{"compound": "Ni2Ge", "space_group": "P63/mmc", "system": "+1.6% uniaxial strain along [11-20], other dimensions held", "method": "LDA", "D(E) averaged from about 0.2 eV below to about 0.2 eV above EF [states/eV per atom]": 0.630}
{"compound": "monoclinic NaAlAs", "space_group": "#12", "system": "using the NaInAs cell parameters", "method": "LDA", "D(E) averaged from about 0.2 eV below to about 0.2 eV above EF [states/eV per atom]": 0.071}
{"compound": "tetragonal TaRhCo2", "space_group": "#123", "system": "(100)-plane biaxial strain: -1%", "method": "PBEsol", "D(E) averaged from about 0.2 eV below to about 0.2 eV above EF [states/eV per atom]": 0.849, "average Fermi velocity [10⁵ m/s]": 3.113, "strain energy [meV/atom]": 3.531, "average in-plane stress (σxx + σyy)/2 (tensile > 0) [GPa]": -4.388}
{"compound": "tetragonal Ni5GaSe2", "space_group": "#139", "system": "-3% biaxial strain in (001), no Poisson relaxation", "method": "r2SCAN+rVV10", "D(E) averaged from about 0.2 eV below to about 0.2 eV above EF [states/eV per atom]": 0.460, "strain energy [meV/atom]": 20.68, "average in-plane stress (σxx + σyy)/2 (tensile > 0) [GPa]": -8.455}